Simulation summary

[r2SCAN meta-GGA] Cd5Cu in Cmmm, at 4 GPa: cell volume per atom = 18.6 Å³/atom
[MACE-MPA-0 (machine-learned potential)] tetragonal Hf5Bi4 intermetallic in I4/m, -1.6% biaxial strain in the (001) plane: cell volume per atom = 25.7 Å³/atom
[DFT (PBEsol)] monoclinic RbVS2O8 in C2/m: cell volume per atom = 14.5 Å³/atom
[DFT (PBEsol)] Nb2Co4Al3 in P-3m1: cell volume per atom = 13.0 Å³/atom
[GAM] orthorhombic Tl2GeClBr3 in Immm: cell volume per atom = 36.6 Å³/atom
[PET-OMat-S (machine-learned potential)] rhombohedral HgMgSeTe in R3m: cell volume per atom = 32.4 Å³/atom
[vdW-DF3-opt2] tetragonal Au2CdGeS4 in I-42m: cell volume per atom = 22.8 Å³/atom
[r2SCAN meta-GGA] tetragonal sodium thallium niobium oxide (Na2TlNbO4) in I-42m, +1% biaxial strain in the (110) plane: cell volume per atom = 16.6 Å³/atom
[SevenNet-0 (machine-learned potential)] Hg2CuTi-type Mn2CoGe, -0.75% biaxial strain in the (001) plane: cell volume per atom = 11.7 Å³/atom
[DFT (PBEsol)] orthorhombic LaTiNO2 in Pmma: cell volume per atom = 12.1 Å³/atom
[r2SCAN meta-GGA] Ti4MoCu3 in P4/mmm, -2.4% uniaxial strain along [100]: cell volume per atom = 14.7 Å³/atom
[r2SCAN meta-GGA] tetragonal rubidium calcium magnesium antimonide (Rb2CaMgSb2) in P-4m2, -0.5% uniaxial strain along [001]: cell volume per atom = 37.4 Å³/atom